First-principles data

With HSE06, we obtain for Ta5Bi3K8O24 (#221) a theoretical density of 7.02 g/cm3 and an energy above the convex hull of competing phases of 35 meV per atom. Calculations on Ru4Si3 (#62) with r²SCAN yield a theoretical density of 9.13 g/cm3, an energy above the convex hull of competing phases of 11 meV per atom, an E_coh of 6.15 eV/atom and a D(EF) of 0.39 per eV per atom. Calculations on RuBi2Te4 (#166) with r2SCAN+rVV10 yield a theoretical density of 8.18 g/cm3, an energy above the convex hull of competing phases of 198 meV per atom and an E_coh of 3.23 eV/atom. Calculations on ScYTe3Se (#2) with r²SCAN yield a theoretical density of 5.56 g/cm3, an energy above the convex hull of competing phases of 78 meV per atom and an E_coh of 4.29 eV/atom. Calculations on SrNaCl4 (#141) with r²SCAN yield a theoretical density of 2.59 g/cm3, an energy above the convex hull of competing phases of 159 meV per atom, an E_coh of 3.33 eV/atom and a D(EF) of 0.20 per eV per atom. With PBEsol, we obtain for MgLiNa2B6C6 (#149) a theoretical density of 2.33 g/cm3, an energy above the convex hull of competing phases of 75 meV per atom and a D(EF) of 0.19 per eV per atom. Calculations on CoErSi (#62) with r²SCAN yield a theoretical density of 8.69 g/cm3, an energy above the convex hull of competing phases of 25 meV per atom and a D(EF) of 0.65 per eV per atom. With r²SCAN, we obtain for AlGaFe4Ta2 (#123) a theoretical density of 11.24 g/cm3, an energy above the convex hull of competing phases of 31 meV per atom and an E_coh of 5.34 eV/atom. With r²SCAN, we obtain for Cr3CN2 (#189) a theoretical density of 6.77 g/cm3, an E_coh of 4.97 eV/atom and a D(EF) of 0.354 per eV per atom. Calculations on Pt3Si4 (#62) with r²SCAN yield a theoretical density of 10.47 g/cm3, an energy above the convex hull of competing phases of 111 meV per atom, an E_coh of 5.58 eV/atom and a D(EF) of 0.22 per eV per atom. Calculations on RuLa3N4F (#140) with r2SCAN+rVV10 yield a theoretical density of 7.33 g/cm3, an energy above the convex hull of competing phases of 134 meV per atom, an E_coh of 5.97 eV/atom and a D(EF) of 0.28 per eV per atom. With r2SCAN+U, we obtain for V3O3Cl2F (#87) a theoretical density of 3.18 g/cm3 and an energy above the convex hull of competing phases of 33 meV per atom.